DFT-r2SCAN run on B-Ta2O5 (C2/c) finished: calculated density = 8.75 g/cc, ΔE vs. competing phases = -112 meV atom⁻¹, E_coh per atom = 7.39 eV/atom; vs experimental value: Ta2O5 (phase not stated): cohesive energy = 7.16 eV per atom (atomization enthalpy at 298 K, from measured heats, thermochemical cycle); Ta2O5 (α, tetragonal): density = 8.37 g/cm³